DFT results

r²SCAN+D3(BJ) predicts that a sheet of ZrSSe (P2/m) (1 layer) has a hole effective mass (harmonic mean over directions) of 0.215 m_0.